Relaxed structures from a DFT study of the reaction Si3H8(g) → SiH(SiH3)2* + H* (dissociative adsorption) at two neighbouring atoms of a step's edge (bare Si and bare Si) on otherwise H-covered Si(001)-2×1 with unrebonded SB steps

They can include metastable forms and reference structures, such as a clean host or a free molecule. Learned potentials proposed many of the starting structures, and made any amorphous part.

A slab (H106Si207), relaxed in r2SCAN+rVV10 with the first 128 atoms held:
313
Lattice="15.3748 0 0 0 30.7495 0 0 0 27.5" pbc="T T F"
H 1.922 0.789 6
H 5.766 0.789 6
H 9.609 0.789 6
H 13.453 0.789 6
H 1.922 3.055 6
H 5.766 3.055 6
H 9.609 3.055 6
H 13.453 3.055 6
H 1.922 4.633 6
H 5.766 4.633 6
H 9.609 4.633 6
H 13.453 4.633 6
H 1.922 6.899 6
H 5.766 6.899 6
H 9.609 6.899 6
H 13.453 6.899 6
H 1.922 8.476 6
H 5.766 8.476 6
H 9.609 8.476 6
H 13.453 8.476 6
H 1.922 10.742 6
H 5.766 10.742 6
H 9.609 10.742 6
H 13.453 10.742 6
H 1.922 12.32 6
H 5.766 12.32 6
H 9.609 12.32 6
H 13.453 12.32 6
H 1.922 14.586 6
H 5.766 14.586 6
H 9.609 14.586 6
H 13.453 14.586 6
H 1.922 16.164 6
H 5.766 16.164 6
H 9.609 16.164 6
H 13.453 16.164 6
H 1.922 18.43 6
H 5.766 18.43 6
H 9.609 18.43 6
H 13.453 18.43 6
H 1.922 20.007 6
H 5.766 20.007 6
H 9.609 20.007 6
H 13.453 20.007 6
H 1.922 22.273 6
H 5.766 22.273 6
H 9.609 22.273 6
H 13.453 22.273 6
H 1.922 23.851 6
H 5.766 23.851 6
H 9.609 23.851 6
H 13.453 23.851 6
H 1.922 26.117 6
H 5.766 26.117 6
H 9.609 26.117 6
H 13.453 26.117 6
H 1.922 27.695 6
H 5.766 27.695 6
H 9.609 27.695 6
H 13.453 27.695 6
H 1.922 29.961 6
H 5.766 29.961 6
H 9.609 29.961 6
H 13.453 29.961 6
Si 1.922 1.922 6.968
Si 5.766 1.922 6.968
Si 9.609 1.922 6.968
Si 13.453 1.922 6.968
Si 1.922 5.766 6.968
Si 5.766 5.766 6.968
Si 9.609 5.766 6.968
Si 13.453 5.766 6.968
Si 1.922 9.609 6.968
Si 5.766 9.609 6.968
Si 9.609 9.609 6.968
Si 13.453 9.609 6.968
Si 1.922 13.453 6.968
Si 5.766 13.453 6.968
Si 9.609 13.453 6.968
Si 13.453 13.453 6.968
Si 1.922 17.297 6.968
Si 5.766 17.297 6.968
Si 9.609 17.297 6.968
Si 13.453 17.297 6.968
Si 1.922 21.14 6.968
Si 5.766 21.14 6.968
Si 9.609 21.14 6.968
Si 13.453 21.14 6.968
Si 1.922 24.984 6.968
Si 5.766 24.984 6.968
Si 9.609 24.984 6.968
Si 13.453 24.984 6.968
Si 1.922 28.828 6.968
Si 5.766 28.828 6.968
Si 9.609 28.828 6.968
Si 13.453 28.828 6.968
Si 0 1.922 8.327
Si 3.844 1.922 8.327
Si 7.687 1.922 8.327
Si 11.531 1.922 8.327
Si 0 5.766 8.327
Si 3.844 5.766 8.327
Si 7.687 5.766 8.327
Si 11.531 5.766 8.327
Si 0 9.609 8.327
Si 3.844 9.609 8.327
Si 7.687 9.609 8.327
Si 11.531 9.609 8.327
Si 0 13.453 8.327
Si 3.844 13.453 8.327
Si 7.687 13.453 8.327
Si 11.531 13.453 8.327
Si 0 17.297 8.327
Si 3.844 17.297 8.327
Si 7.687 17.297 8.327
Si 11.531 17.297 8.327
Si 0 21.14 8.327
Si 3.844 21.14 8.327
Si 7.687 21.14 8.327
Si 11.531 21.14 8.327
Si 0 24.984 8.327
Si 3.844 24.984 8.327
Si 7.687 24.984 8.327
Si 11.531 24.984 8.327
Si 0 28.828 8.327
Si 3.844 28.828 8.327
Si 7.687 28.828 8.327
Si 11.531 28.828 8.327
Si 0 0.001 9.624
Si 3.843 0.002 9.624
Si 7.687 0.001 9.624
Si 11.531 0.001 9.624
Si 0 7.686 9.624
Si 3.842 7.685 9.623
Si 7.681 7.686 9.622
Si 11.525 7.686 9.626
Si 0.003 3.842 9.742
Si 3.842 3.843 9.744
Si 7.682 3.841 9.74
Si 11.529 3.842 9.743
Si 3.871 11.515 9.718
Si 7.671 11.51 9.719
Si 11.54 11.518 9.72
Si 15.361 11.514 9.72
Si 3.881 15.37 9.689
Si 7.667 15.37 9.691
Si 11.548 15.369 9.69
Si 15.368 15.371 9.687
Si 3.877 19.221 9.676
Si 7.652 19.222 9.674
Si 11.566 19.218 9.683
Si 15.34 19.218 9.683
Si 3.863 23.066 9.685
Si 7.667 23.066 9.685
Si 11.55 23.065 9.687
Si 15.354 23.065 9.687
Si 3.86 26.924 9.714
Si 7.67 26.924 9.714
Si 11.548 26.923 9.714
Si 15.357 26.923 9.714
Si 1.922 0.02 10.932
Si 5.765 0.006 10.932
Si 9.609 0.018 10.932
Si 13.453 0.003 10.932
Si 1.92 7.667 10.933
Si 5.761 7.682 10.933
Si 9.599 7.667 10.932
Si 13.451 7.674 10.929
Si 1.923 19.222 10.949
Si 9.605 19.224 10.945
Si 1.936 15.328 10.993
Si 9.613 15.317 11.007
Si 1.921 23.111 10.994
Si 9.608 23.111 10.994
Si 5.762 3.841 11.149
Si 9.602 3.833 11.142
Si 13.456 3.833 11.142
Si 1.927 11.446 11.055
Si 9.61 11.459 11.069
Si 13.447 11.503 11.146
Si 5.776 15.357 11.116
Si 13.458 15.397 11.095
Si 5.765 19.227 11.109
Si 13.453 19.216 11.131
Si 13.452 23.049 11.101
Si 5.765 23.055 11.098
Si 5.765 26.92 11.139
Si 13.452 26.917 11.14
Si 1.922 26.994 11.051
Si 9.609 26.994 11.052
Si 1.922 3.842 11.153
Si 5.772 11.539 11.151
Si 1.961 13.386 12.339
Si 1.932 17.291 12.262
Si 9.589 17.294 12.255
Si 1.922 21.152 12.266
Si 9.605 21.152 12.266
Si 1.921 25.055 12.334
Si 9.608 25.055 12.334
Si 1.921 1.83 12.416
Si 5.764 1.825 12.411
Si 9.607 1.828 12.414
Si 13.453 1.821 12.41
Si 9.589 5.841 12.398
Si 13.458 5.846 12.398
Si 1.922 5.855 12.416
Si 5.76 5.859 12.407
Si 1.921 9.488 12.402
Si 5.762 9.51 12.399
Si 9.587 9.489 12.405
Si 13.446 9.486 12.418
Si 9.451 13.377 12.387
Si 1.922 28.949 12.399
Si 5.765 28.935 12.407
Si 9.608 28.948 12.4
Si 13.452 28.932 12.408
Si 5.886 13.469 12.546
Si 13.508 13.479 12.495
Si 5.775 17.304 12.486
Si 13.458 17.292 12.538
Si 5.766 21.146 12.514
Si 13.452 21.141 12.526
Si 5.765 24.958 12.494
Si 13.452 24.955 12.496
Si -0.001 1.209 13.628
Si 3.844 1.21 13.629
Si 7.685 1.209 13.628
Si 11.531 1.21 13.626
Si 11.521 6.424 13.598
Si 3.843 6.478 13.628
Si 7.679 6.47 13.625
Si 15.371 6.468 13.627
Si 11.509 8.821 13.591
Si 0 8.879 13.626
Si 3.845 8.89 13.622
Si 7.668 8.883 13.627
Si 11.432 13.712 13.606
Si 0 29.547 13.624
Si 3.843 29.548 13.624
Si 7.687 29.548 13.624
Si 11.53 29.548 13.623
Si 3.843 13.471 13.742
Si 3.759 17.314 13.734
Si 7.778 17.282 13.747
Si 11.4 17.334 13.746
Si 0.122 13.503 13.796
Si 0.129 17.302 13.767
Si 0.113 21.142 13.763
Si 3.736 21.145 13.756
Si 7.794 21.138 13.759
Si 11.415 21.147 13.761
Si 0.07 24.958 13.768
Si 3.773 24.961 13.767
Si 7.756 24.96 13.768
Si 11.458 24.961 13.768
Si 7.755 13.166 14.002
H 11.199 12.314 14.519
H 3.778 12.277 14.643
H 0.086 26.176 14.639
H 3.755 26.179 14.638
H 7.773 26.177 14.638
H 11.443 26.18 14.637
H 0.113 12.283 14.667
Si 8.274 15.297 14.908
H 3.846 1.738 15.025
H 7.684 1.739 15.024
H 11.534 1.74 15.023
H 15.37 1.738 15.025
H 3.844 5.948 15.024
H 7.683 5.929 15.018
H 11.526 5.914 15.002
H 15.364 5.939 15.024
H 11.496 9.263 15.016
H 0.001 9.409 15.024
H 3.835 9.417 15.018
H 7.656 9.395 15.026
Si 0.815 15.414 14.997
Si 3.212 15.389 14.956
Si 10.662 15.465 14.972
Si 0.733 19.225 14.98
Si 3.14 19.22 14.971
Si 8.383 19.205 14.968
Si 10.79 19.236 14.983
Si 8.398 23.05 14.993
Si 0.719 23.052 14.996
Si 3.13 23.053 14.994
Si 10.809 23.056 14.996
H 0.008 29.018 15.019
H 3.835 29.018 15.019
H 7.694 29.018 15.019
H 11.523 29.02 15.02
H 13.032 11.042 15.232
Si 12.051 11.98 15.827
H 13.536 14.812 16.111
H 9.438 10.18 16.314
H 7.847 15.454 16.335
H 3.736 15.422 16.354
H 11.2 15.424 16.362
H 0.364 15.454 16.417
H 0.198 19.219 16.375
H 3.679 19.217 16.363
H 7.852 19.217 16.364
H 11.335 19.219 16.373
H 0.183 23.033 16.389
H 3.666 23.033 16.387
H 7.863 23.033 16.387
H 11.346 23.034 16.389
Si 13.193 13.671 16.98
Si 10.3 11.083 17.101
H 14.428 13.002 17.466
H 9.538 12.238 17.633
H 12.378 14.109 18.137
H 10.943 10.353 18.224

A slab (H106Si207, net moment 2 μB), relaxed in r2SCAN+rVV10 with the first 128 atoms held:
313
Lattice="15.3748 0 0 0 30.7495 0 0 0 27.5" pbc="T T F"
H 1.922 0.789 6
H 5.766 0.789 6
H 9.609 0.789 6
H 13.453 0.789 6
H 1.922 3.055 6
H 5.766 3.055 6
H 9.609 3.055 6
H 13.453 3.055 6
H 1.922 4.633 6
H 5.766 4.633 6
H 9.609 4.633 6
H 13.453 4.633 6
H 1.922 6.899 6
H 5.766 6.899 6
H 9.609 6.899 6
H 13.453 6.899 6
H 1.922 8.476 6
H 5.766 8.476 6
H 9.609 8.476 6
H 13.453 8.476 6
H 1.922 10.742 6
H 5.766 10.742 6
H 9.609 10.742 6
H 13.453 10.742 6
H 1.922 12.32 6
H 5.766 12.32 6
H 9.609 12.32 6
H 13.453 12.32 6
H 1.922 14.586 6
H 5.766 14.586 6
H 9.609 14.586 6
H 13.453 14.586 6
H 1.922 16.164 6
H 5.766 16.164 6
H 9.609 16.164 6
H 13.453 16.164 6
H 1.922 18.43 6
H 5.766 18.43 6
H 9.609 18.43 6
H 13.453 18.43 6
H 1.922 20.007 6
H 5.766 20.007 6
H 9.609 20.007 6
H 13.453 20.007 6
H 1.922 22.273 6
H 5.766 22.273 6
H 9.609 22.273 6
H 13.453 22.273 6
H 1.922 23.851 6
H 5.766 23.851 6
H 9.609 23.851 6
H 13.453 23.851 6
H 1.922 26.117 6
H 5.766 26.117 6
H 9.609 26.117 6
H 13.453 26.117 6
H 1.922 27.695 6
H 5.766 27.695 6
H 9.609 27.695 6
H 13.453 27.695 6
H 1.922 29.961 6
H 5.766 29.961 6
H 9.609 29.961 6
H 13.453 29.961 6
Si 1.922 1.922 6.968
Si 5.766 1.922 6.968
Si 9.609 1.922 6.968
Si 13.453 1.922 6.968
Si 1.922 5.766 6.968
Si 5.766 5.766 6.968
Si 9.609 5.766 6.968
Si 13.453 5.766 6.968
Si 1.922 9.609 6.968
Si 5.766 9.609 6.968
Si 9.609 9.609 6.968
Si 13.453 9.609 6.968
Si 1.922 13.453 6.968
Si 5.766 13.453 6.968
Si 9.609 13.453 6.968
Si 13.453 13.453 6.968
Si 1.922 17.297 6.968
Si 5.766 17.297 6.968
Si 9.609 17.297 6.968
Si 13.453 17.297 6.968
Si 1.922 21.14 6.968
Si 5.766 21.14 6.968
Si 9.609 21.14 6.968
Si 13.453 21.14 6.968
Si 1.922 24.984 6.968
Si 5.766 24.984 6.968
Si 9.609 24.984 6.968
Si 13.453 24.984 6.968
Si 1.922 28.828 6.968
Si 5.766 28.828 6.968
Si 9.609 28.828 6.968
Si 13.453 28.828 6.968
Si 0 1.922 8.327
Si 3.844 1.922 8.327
Si 7.687 1.922 8.327
Si 11.531 1.922 8.327
Si 0 5.766 8.327
Si 3.844 5.766 8.327
Si 7.687 5.766 8.327
Si 11.531 5.766 8.327
Si 0 9.609 8.327
Si 3.844 9.609 8.327
Si 7.687 9.609 8.327
Si 11.531 9.609 8.327
Si 0 13.453 8.327
Si 3.844 13.453 8.327
Si 7.687 13.453 8.327
Si 11.531 13.453 8.327
Si 0 17.297 8.327
Si 3.844 17.297 8.327
Si 7.687 17.297 8.327
Si 11.531 17.297 8.327
Si 0 21.14 8.327
Si 3.844 21.14 8.327
Si 7.687 21.14 8.327
Si 11.531 21.14 8.327
Si 0 24.984 8.327
Si 3.844 24.984 8.327
Si 7.687 24.984 8.327
Si 11.531 24.984 8.327
Si 0 28.828 8.327
Si 3.844 28.828 8.327
Si 7.687 28.828 8.327
Si 11.531 28.828 8.327
Si 0 0.002 9.624
Si 3.844 0.001 9.624
Si 7.688 0.001 9.624
Si 11.531 0.001 9.624
Si 0 7.686 9.625
Si 3.844 7.686 9.625
Si 7.688 7.686 9.626
Si 11.532 7.685 9.624
Si 0.001 3.843 9.745
Si 3.841 3.842 9.743
Si 7.689 3.843 9.745
Si 11.532 3.842 9.744
Si 3.862 11.513 9.718
Si 7.671 11.514 9.717
Si 11.545 11.513 9.717
Si 15.358 11.514 9.716
Si 3.861 15.374 9.683
Si 7.662 15.37 9.687
Si 11.555 15.372 9.685
Si 15.355 15.373 9.683
Si 3.878 19.218 9.683
Si 7.654 19.217 9.684
Si 11.565 19.218 9.683
Si 15.341 19.218 9.683
Si 3.864 23.065 9.686
Si 7.667 23.065 9.686
Si 11.552 23.065 9.686
Si 15.355 23.065 9.686
Si 3.861 26.923 9.714
Si 7.67 26.923 9.714
Si 11.548 26.923 9.714
Si 15.358 26.923 9.714
Si 1.922 0.02 10.932
Si 5.766 0.005 10.932
Si 9.609 0.019 10.932
Si 13.453 0.006 10.932
Si 1.922 7.667 10.933
Si 5.765 7.679 10.934
Si 9.612 7.663 10.932
Si 13.453 7.679 10.933
Si 1.92 15.332 10.99
Si 9.61 15.328 10.985
Si 1.922 19.219 10.954
Si 9.61 19.215 10.956
Si 1.922 23.109 10.995
Si 9.61 23.109 10.993
Si 5.763 3.838 11.147
Si 9.612 3.838 11.15
Si 1.922 11.444 11.055
Si 9.607 11.44 11.058
Si 5.768 11.512 11.147
Si 13.451 11.515 11.141
Si 5.759 15.385 11.1
Si 13.455 15.386 11.099
Si 5.766 19.216 11.127
Si 13.453 19.217 11.126
Si 5.765 23.051 11.099
Si 13.453 23.051 11.099
Si 5.765 26.918 11.14
Si 13.453 26.919 11.14
Si 1.922 26.994 11.052
Si 9.609 26.993 11.051
Si 1.921 3.843 11.153
Si 13.453 3.843 11.152
Si 1.918 13.389 12.33
Si 9.612 13.381 12.338
Si 1.922 17.287 12.269
Si 9.61 17.279 12.271
Si 1.922 21.151 12.268
Si 9.61 21.151 12.267
Si 1.922 25.055 12.334
Si 9.61 25.054 12.333
Si 1.922 1.831 12.416
Si 5.765 1.823 12.411
Si 9.61 1.829 12.416
Si 13.453 1.825 12.411
Si 9.616 5.848 12.411
Si 1.921 5.855 12.415
Si 5.761 5.853 12.405
Si 13.453 5.861 12.413
Si 1.923 9.487 12.401
Si 5.766 9.496 12.417
Si 9.611 9.482 12.403
Si 13.454 9.5 12.408
Si 1.922 28.949 12.399
Si 5.766 28.934 12.408
Si 9.609 28.948 12.4
Si 13.453 28.934 12.407
Si 5.752 13.477 12.501
Si 13.456 13.476 12.499
Si 5.766 17.291 12.526
Si 13.453 17.292 12.524
Si 5.766 21.142 12.522
Si 13.453 21.143 12.521
Si 5.766 24.956 12.495
Si 13.453 24.956 12.495
Si -0.001 1.21 13.629
Si 3.844 1.209 13.629
Si 7.687 1.21 13.628
Si 11.532 1.209 13.629
Si 0 6.476 13.629
Si 3.844 6.471 13.628
Si 7.688 6.45 13.617
Si 11.532 6.475 13.631
Si 0.001 8.888 13.625
Si 3.841 8.883 13.629
Si 7.691 8.853 13.613
Si 11.532 8.887 13.626
Si 0.001 29.548 13.624
Si 3.843 29.547 13.624
Si 7.688 29.548 13.624
Si 11.531 29.547 13.624
Si 11.461 13.534 13.74
Si 7.755 13.571 13.72
Si 0.073 13.481 13.771
Si 3.759 13.48 13.775
Si 0.111 17.298 13.762
Si 3.732 17.297 13.764
Si 7.8 17.31 13.763
Si 11.421 17.301 13.764
Si 0.111 21.14 13.761
Si 3.733 21.139 13.762
Si 7.799 21.149 13.76
Si 11.421 21.145 13.76
Si 0.071 24.957 13.768
Si 3.773 24.957 13.769
Si 7.759 24.962 13.767
Si 11.46 24.96 13.767
H 0.095 12.262 14.64
H 3.712 12.259 14.637
H 0.088 26.175 14.639
H 3.757 26.174 14.64
H 7.776 26.183 14.633
H 11.443 26.179 14.636
H 3.848 1.738 15.025
H 7.684 1.739 15.024
H 11.534 1.738 15.025
H 15.372 1.738 15.025
H 3.847 5.94 15.024
H 7.686 5.93 15.017
H 11.533 5.946 15.028
H 15.373 5.947 15.025
H 7.708 9.333 15.025
H 0.007 9.417 15.02
H 3.828 9.409 15.026
H 11.53 9.421 15.021
Si 0.713 15.389 15
Si 3.124 15.389 15.003
Si 8.411 15.407 15.012
Si 10.814 15.392 15.013
Si 0.718 19.219 14.98
Si 3.125 19.219 14.98
Si 8.407 19.233 14.979
Si 10.813 19.226 14.979
Si 0.716 23.05 14.996
Si 3.128 23.05 14.996
Si 8.404 23.057 14.996
Si 10.815 23.055 14.996
H 0.008 29.018 15.019
H 3.836 29.018 15.019
H 7.695 29.019 15.019
H 11.524 29.017 15.019
H 9.473 11.389 15.062
H 5.989 11.162 15.286
Si 8.957 11.58 16.446
H 0.173 15.408 16.391
H 3.662 15.407 16.395
H 7.858 15.413 16.397
H 11.361 15.416 16.401
H 0.181 19.22 16.373
H 3.662 19.219 16.373
H 7.869 19.229 16.372
H 11.351 19.226 16.372
H 0.18 23.032 16.389
H 3.664 23.032 16.389
H 7.867 23.035 16.389
H 11.352 23.034 16.388
Si 6.612 11.748 16.498
H 6.167 13.161 16.624
H 9.542 12.852 16.964
H 9.283 8.508 17.193
H 6.098 11.002 17.681
Si 9.735 9.804 17.762
H 11.219 9.804 17.821
H 9.203 9.924 19.145

A slab (H106Si207, net moment 2 μB), relaxed in r2SCAN+rVV10 with the first 128 atoms held:
313
Lattice="15.3748 0 0 0 30.7495 0 0 0 27.5" pbc="T T F"
H 1.922 0.789 6
H 5.766 0.789 6
H 9.609 0.789 6
H 13.453 0.789 6
H 1.922 3.055 6
H 5.766 3.055 6
H 9.609 3.055 6
H 13.453 3.055 6
H 1.922 4.633 6
H 5.766 4.633 6
H 9.609 4.633 6
H 13.453 4.633 6
H 1.922 6.899 6
H 5.766 6.899 6
H 9.609 6.899 6
H 13.453 6.899 6
H 1.922 8.476 6
H 5.766 8.476 6
H 9.609 8.476 6
H 13.453 8.476 6
H 1.922 10.742 6
H 5.766 10.742 6
H 9.609 10.742 6
H 13.453 10.742 6
H 1.922 12.32 6
H 5.766 12.32 6
H 9.609 12.32 6
H 13.453 12.32 6
H 1.922 14.586 6
H 5.766 14.586 6
H 9.609 14.586 6
H 13.453 14.586 6
H 1.922 16.164 6
H 5.766 16.164 6
H 9.609 16.164 6
H 13.453 16.164 6
H 1.922 18.43 6
H 5.766 18.43 6
H 9.609 18.43 6
H 13.453 18.43 6
H 1.922 20.007 6
H 5.766 20.007 6
H 9.609 20.007 6
H 13.453 20.007 6
H 1.922 22.273 6
H 5.766 22.273 6
H 9.609 22.273 6
H 13.453 22.273 6
H 1.922 23.851 6
H 5.766 23.851 6
H 9.609 23.851 6
H 13.453 23.851 6
H 1.922 26.117 6
H 5.766 26.117 6
H 9.609 26.117 6
H 13.453 26.117 6
H 1.922 27.695 6
H 5.766 27.695 6
H 9.609 27.695 6
H 13.453 27.695 6
H 1.922 29.961 6
H 5.766 29.961 6
H 9.609 29.961 6
H 13.453 29.961 6
Si 1.922 1.922 6.968
Si 5.766 1.922 6.968
Si 9.609 1.922 6.968
Si 13.453 1.922 6.968
Si 1.922 5.766 6.968
Si 5.766 5.766 6.968
Si 9.609 5.766 6.968
Si 13.453 5.766 6.968
Si 1.922 9.609 6.968
Si 5.766 9.609 6.968
Si 9.609 9.609 6.968
Si 13.453 9.609 6.968
Si 1.922 13.453 6.968
Si 5.766 13.453 6.968
Si 9.609 13.453 6.968
Si 13.453 13.453 6.968
Si 1.922 17.297 6.968
Si 5.766 17.297 6.968
Si 9.609 17.297 6.968
Si 13.453 17.297 6.968
Si 1.922 21.14 6.968
Si 5.766 21.14 6.968
Si 9.609 21.14 6.968
Si 13.453 21.14 6.968
Si 1.922 24.984 6.968
Si 5.766 24.984 6.968
Si 9.609 24.984 6.968
Si 13.453 24.984 6.968
Si 1.922 28.828 6.968
Si 5.766 28.828 6.968
Si 9.609 28.828 6.968
Si 13.453 28.828 6.968
Si 0 1.922 8.327
Si 3.844 1.922 8.327
Si 7.687 1.922 8.327
Si 11.531 1.922 8.327
Si 0 5.766 8.327
Si 3.844 5.766 8.327
Si 7.687 5.766 8.327
Si 11.531 5.766 8.327
Si 0 9.609 8.327
Si 3.844 9.609 8.327
Si 7.687 9.609 8.327
Si 11.531 9.609 8.327
Si 0 13.453 8.327
Si 3.844 13.453 8.327
Si 7.687 13.453 8.327
Si 11.531 13.453 8.327
Si 0 17.297 8.327
Si 3.844 17.297 8.327
Si 7.687 17.297 8.327
Si 11.531 17.297 8.327
Si 0 21.14 8.327
Si 3.844 21.14 8.327
Si 7.687 21.14 8.327
Si 11.531 21.14 8.327
Si 0 24.984 8.327
Si 3.844 24.984 8.327
Si 7.687 24.984 8.327
Si 11.531 24.984 8.327
Si 0 28.828 8.327
Si 3.844 28.828 8.327
Si 7.687 28.828 8.327
Si 11.531 28.828 8.327
Si 0 0.002 9.624
Si 3.844 0.001 9.624
Si 7.688 0.001 9.624
Si 11.531 0.001 9.624
Si 0.001 7.686 9.624
Si 3.844 7.686 9.624
Si 7.688 7.685 9.626
Si 11.532 7.685 9.624
Si 0.001 3.843 9.745
Si 3.841 3.842 9.743
Si 7.689 3.843 9.745
Si 11.533 3.842 9.743
Si 3.863 11.513 9.718
Si 7.671 11.514 9.718
Si 11.544 11.513 9.718
Si 15.358 11.514 9.716
Si 3.861 15.374 9.683
Si 7.662 15.37 9.687
Si 11.554 15.372 9.684
Si 15.355 15.373 9.683
Si 3.878 19.218 9.683
Si 7.654 19.217 9.684
Si 11.564 19.218 9.683
Si 15.34 19.218 9.683
Si 3.864 23.065 9.686
Si 7.667 23.065 9.686
Si 11.552 23.065 9.686
Si 15.355 23.065 9.686
Si 3.861 26.923 9.714
Si 7.67 26.923 9.714
Si 11.549 26.923 9.714
Si 15.358 26.923 9.714
Si 1.922 0.02 10.932
Si 5.766 0.004 10.932
Si 9.609 0.018 10.932
Si 13.453 0.006 10.932
Si 1.923 7.667 10.933
Si 5.765 7.677 10.933
Si 9.612 7.663 10.932
Si 13.454 7.679 10.932
Si 1.92 15.332 10.99
Si 9.61 15.328 10.985
Si 1.922 19.219 10.954
Si 9.61 19.214 10.957
Si 1.922 23.11 10.994
Si 9.61 23.109 10.993
Si 5.763 3.837 11.146
Si 9.613 3.837 11.149
Si 1.922 11.445 11.055
Si 9.607 11.441 11.061
Si 5.769 11.513 11.148
Si 13.451 11.516 11.141
Si 5.759 15.385 11.1
Si 13.454 15.387 11.099
Si 5.766 19.216 11.127
Si 13.452 19.217 11.126
Si 5.765 23.051 11.099
Si 13.453 23.051 11.099
Si 5.765 26.918 11.14
Si 13.453 26.919 11.14
Si 1.922 26.994 11.052
Si 9.61 26.993 11.051
Si 1.922 3.843 11.153
Si 13.454 3.843 11.151
Si 1.918 13.39 12.329
Si 9.612 13.384 12.339
Si 1.922 17.288 12.269
Si 9.61 17.279 12.272
Si 1.922 21.151 12.268
Si 9.609 21.151 12.267
Si 1.922 25.055 12.334
Si 9.61 25.054 12.332
Si 1.922 1.831 12.416
Si 5.765 1.823 12.41
Si 9.61 1.828 12.416
Si 13.453 1.825 12.411
Si 9.617 5.846 12.41
Si 1.922 5.855 12.415
Si 5.761 5.852 12.404
Si 13.454 5.86 12.412
Si 1.924 9.487 12.402
Si 5.766 9.495 12.415
Si 9.611 9.481 12.405
Si 13.454 9.5 12.407
Si 1.922 28.949 12.399
Si 5.766 28.933 12.408
Si 9.609 28.948 12.399
Si 13.453 28.934 12.407
Si 5.754 13.478 12.503
Si 13.456 13.477 12.499
Si 5.766 17.291 12.526
Si 13.452 17.293 12.525
Si 5.765 21.143 12.522
Si 13.453 21.143 12.522
Si 5.766 24.956 12.495
Si 13.454 24.956 12.495
Si -0.001 1.21 13.629
Si 3.844 1.209 13.629
Si 7.687 1.209 13.628
Si 11.532 1.209 13.629
Si 7.688 6.445 13.615
Si 0 6.476 13.629
Si 3.845 6.471 13.629
Si 11.533 6.473 13.631
Si 7.69 8.847 13.61
Si 0.001 8.888 13.625
Si 3.843 8.883 13.629
Si 11.535 8.885 13.626
Si 0.001 29.548 13.624
Si 3.843 29.547 13.624
Si 7.688 29.547 13.624
Si 11.531 29.547 13.624
Si 11.461 13.536 13.741
Si 7.757 13.571 13.725
Si 0.073 13.482 13.771
Si 3.759 13.482 13.774
Si 0.11 17.299 13.762
Si 3.732 17.298 13.764
Si 7.8 17.31 13.765
Si 11.42 17.301 13.766
Si 0.111 21.14 13.761
Si 3.733 21.14 13.761
Si 11.42 21.145 13.76
Si 7.799 21.151 13.76
Si 0.071 24.957 13.768
Si 3.773 24.957 13.768
Si 7.759 24.964 13.767
Si 11.461 24.961 13.767
H 0.096 12.262 14.639
H 3.708 12.262 14.637
H 0.088 26.175 14.639
H 3.757 26.175 14.639
H 7.775 26.185 14.632
H 11.444 26.18 14.635
H 3.848 1.738 15.025
H 7.684 1.738 15.024
H 11.534 1.737 15.025
H 15.372 1.738 15.025
H 3.848 5.94 15.024
H 7.686 5.927 15.016
H 11.534 5.944 15.028
H 15.373 5.947 15.025
H 7.699 9.32 15.026
H 0.006 9.417 15.02
H 3.834 9.41 15.025
H 11.537 9.419 15.02
H 9.512 11.358 14.99
Si 0.713 15.39 15
Si 3.124 15.39 15.002
Si 8.41 15.408 15.014
Si 10.813 15.392 15.015
Si 0.718 19.22 14.98
Si 3.125 19.219 14.98
Si 8.407 19.234 14.979
Si 10.812 19.227 14.98
Si 0.716 23.05 14.996
Si 3.128 23.05 14.996
Si 8.404 23.059 14.996
Si 10.815 23.055 14.996
H 0.008 29.018 15.019
H 3.836 29.017 15.019
H 7.695 29.018 15.019
H 11.524 29.017 15.019
H 6.033 11.257 15.088
Si 8.98 11.53 16.37
Si 6.63 11.626 16.395
H 0.173 15.408 16.391
H 3.662 15.407 16.394
H 7.856 15.414 16.399
H 11.36 15.416 16.402
H 0.181 19.22 16.373
H 3.661 19.22 16.373
H 7.868 19.23 16.372
H 11.35 19.227 16.373
H 0.18 23.032 16.389
H 3.664 23.032 16.389
H 7.867 23.037 16.389
H 11.352 23.035 16.388
H 6.156 12.988 16.763
H 9.527 12.813 16.899
H 9.396 8.46 17.069
H 6.11 10.667 17.411
Si 9.776 9.759 17.684
H 11.255 9.811 17.81
H 9.181 9.829 19.044
